{"formula": "α-quartz SiO₂(0001) with a bare, siloxane-reconstructed surface", "case": "etch step (*O)2SiF2 + HF(g) + HF(g) → (*O)SiF3 + *OH + HF(g) (HF breaking the Si-O back bond, with a second HF as the proton's relay; once the site has reacted with 2 HF), 1.44 nm² supercell", "xc": "r2SCAN+rVV10", "remark": "one edge is a state of the slab's back", "E_HOMO − E_vac of the slab before reaction [eV]": -8.85, "pre-reaction lowest unoccupied energy level of the slab with respect to vacuum [eV]": -2.51, "vacuum-referenced energy of the slab's highest occupied state after reaction and desorption of any volatile product [eV]": -8.65}